crystal, symmetry, case, measured, theory, remark, result
BaCaIrGa(11-20) slab, R3m, thickness t = 4.3 Å, -, r2SCAN meta-GGA, -, DOS within ~0.2 eV of EF 0.663 states/eV per atom
ordered Sc₃AsSe₁.₅S₀.₅, C2, -, -, PET-OMAD-S (machine-learned potential), -, B0 88 GPa
Al₃AsSb₂, P6₃mc, -, -, HSEsol, -, theoretical minimum direct energy gap 0.944 eV; hole effective mass mh* harmonically averaged over directions 0.244 mₑ
BaIrPtO6, P312, -, -, DFT-LDA, doubtful: it includes the strain energy of another functional's geometry, ΔEf -1.6 eV per atom
LiBr, P4₂/mnm, -, LiBr (Fm-3m): band gap 7.9 eV, DD-r2SCANH, -, theoretical largest gap near EF 7.934 eV; theoretical E_LUMO − E_HOMO 7.934 eV
Hf₃TaS₂Te₅Se, Pm, -, -, r2SCAN+D3(BJ), -, Se–neighbour distance averaged over the 3 closest atoms 2.625 Å; Te–neighbour distance averaged over the 3 closest atoms 2.852 Å
ZrNi₂Cu(100) slab, I4/mmm, thickness t = 5.7 Å, -, HSE06 hybrid DFT, -, DOS within ~0.2 eV of EF 0.698 states/eV per atom
SrCuCo₂F₈(100) slab, Cmmm, thickness t = 10.2 Å, -, HISS, -, net magnetization 0.6 Bohr magnetons per atom
InTaOBr₄, C2, -, -, HSEsol+SOC, -, theoretical band gap Eg 1.4 eV
RbIn₄I₅(110) slab, I4/m, thickness t = 7.7 Å, -, DFT (PBEsol), -, surface energy γ 0.1 J m⁻²
ordered Sc₀.₅In₀.₂₅Ga₀.₂₅N, R3m, "neutral In_Ga, pure-element reservoirs, 32-atom supercell", -, MACE-MPA-0 (machine-learned potential), -, defect formation energy 0.8 eV
Sc₃Rh₂In₃(10-10) slab, P-62m, thickness t = 12.8 Å, -, HSE06 hybrid DFT, -, E_vac − EF 3.5 eV
La₂OSe₂, Ibam, "Sb_Se, 1 out of 12", -, DFT (PBEsol), -, theoretical E_LUMO − E_HOMO 0.107 eV
CdZn₂Te₃(010) slab, Imm2, thickness t = 6.6 Å, -, r2SCAN+D4, -, surface energy γ 0.4 J m⁻²
TiRuO₃(010) slab, P2₁/m, thickness t = 11.0 Å, -, PBEsol+U, doubtful: it includes the strain energy of another functional's geometry, surface energy γ 1.8 J m⁻²
ordered GaTe₀.₅S₀.₅, -, "Sn_Ga (next to 1 Ga and 3 Te) in a sheet, 1 out of 18", -, DFT-LDA, doubtful, E_vac − EF 4.2 eV
Sb₈Se₃, C2/m, "neutral v_Sb (site 3 of 4), 44-site supercell, μ_Se at the Se-rich limit", -, DFT-LDA, doubtful: it includes the strain energy of another functional's geometry, defect formation energy 0.7 eV
YTaNbGe₂, F222, -, -, PET-OMAD-S (machine-learned potential), -, volume per atom 19 A^3/atom
ordered GaP₀.₈₇₅As₀.₁₂₅, Fmm2, "Sb_P (site 3 of 3), 1 out of 14", -, HSE06 hybrid DFT, doubtful: it includes the strain energy of another functional's geometry, energy of substitution 1.0 eV
CuZrI₆, C2, "neutral v_Zr, 32-atom supercell", -, rVV10, -, DOS within ~0.4 eV of EF 0.722 states/eV per atom; spin polarisation near the Fermi level 3.30 %; total spin magnetic moment of the cell 0.194 μ_B; maximum site-projected spin moment 0.207 μ_B
YP₅, P2₁/m, "Sr_Y, 1 out of 6", -, MACE-MPA-0 (machine-learned potential), -, energy of substitution 0.8 eV
Ag₂SiTe₃(010) slab, P2₁/c, thickness t = 10.9 Å, -, WC, -, theoretical band gap Eg 0.8 eV
Ga₂AlN₃, P-4m2, "neutral v_N (site 1 of 3), 48-atom supercell", -, r2SCAN+D3(BJ), doubtful: the cell isn't fully relaxed, total spin magnetic moment of the cell 1 μ_B; maximum site-projected spin moment 0.053 μ_B
double perovskite Sr₂AlTaO₆, Fm-3m, "Sn_Ta, 1 out of 4", -, MS0, -, theoretical largest gap near EF 4.094 eV; theoretical E_LUMO − E_HOMO 0.000 eV
KPbF₂Br(100) slab, Cmcm, thickness t = 8.9 Å, -, N12-SX, -, ionisation energy 6.8 eV
TiWO₃(100) slab, C2/m, thickness t = 15.6 Å, -, HSE06 hybrid DFT, doubtful: it includes the strain energy of another functional's geometry, surface energy γ 1.1 J m⁻²
Mn₂Rh₆B(111) slab, Fm-3m, thickness t = 4.5 Å, -, PET-OMat-S (machine-learned potential), -, surface energy γ 1.8 J m⁻²
V₃W₆Cr₂, -, "slab model of the (110) surface, roughly 8 angstroms thick, using the ordered phase's crystallographic axes", -, r2SCAN meta-GGA, -, DOS within ~0.2 eV of EF 0.756 states/eV per atom
Ta₃WMo(010) slab, C2/m, thickness t = 9.1 Å, -, r2SCAN meta-GGA, -, theoretical band gap Eg 0.0 eV
WRh₂Co, -, "slab model of the (100) surface, t_film ≈ 8 Å, surface ∥ parent {0001}_hex, Cu replacing the outermost Co", -, GAM, "doubtful: a missing or small moment may come from starting with too little spin, or none", DOS within ~0.2 eV of EF 0.808 states/eV per atom
Pd4Au3In2, C2/m, -, -, SOGGA, -, DOS within ~0.4 eV of EF 0.351 states/eV per atom
ordered Hf₀.₆Zr₀.₄S₁.₆Te₀.₄, Cm, "two-dimensional structure, thickness of 2 layers", -, vdW-DF-C09, -, DOS within ~0.2 eV of EF 0.114 states/eV per atom